Compound  Space group  Functional  Remark  Calculated least direct gap [eV]
Er1 O5 Re1  C2221  PBE0  4f levels left out  3.93
H1 O2 V1  Cmc21  HSE06  -  3.21
Cl2 K4 O2  I4/mmm  HSE06  -  3.52
MnPo7O16  C2  HSE06  -  2.46
B6 Ba6 O18 Sr1 Zr1  R-3  HSE06  -  5.93
Ge1 Mg3 N4 Sr1  P42/m  HSE06  -  3.42
Al1 In1 O4 Zn1  P2/m  HSE06  -  3.94
Ba3 In1 P3  Pnma  HSE06  -  1.23